When a tellurium-on-silver substitution in chalcopyrite silver thiogallate (10% Te) is calculated with hybrid DFT (HSE06), the calculated largest gap near EF is 1.292 eV, the calculated occupied-unoccupied gap is 1.292 eV, the total magnetization of the cell is 1 μB and the max. atomic spin moment ms is 0.386 μB. As measured, undoped AgGaS2 (I-42d) has a band gap of 2.56 eV.

When a tellurium-on-phosphorus substitution in KZnP (space group P63/mmc) (1 in 8) is calculated with hybrid DFT (HSE06), the calculated largest gap near EF is 1.393 eV and the calculated occupied-unoccupied gap is 0.000 eV.

When Sn4Ge4SeTe7 (space group P1) is calculated with HISS, the calculated largest gap near EF is 0.626 eV and the calculated occupied-unoccupied gap is 0.626 eV.

We ran DFT (r2SCAN) on a boron-on-germanium substitution (site 2 of 2) in ordered Sn0.25Ge0.75O2 (space group C2) (1 in 6) and found that its calculated largest gap near EF is 2.859 eV and its calculated occupied-unoccupied gap is 0.549 eV.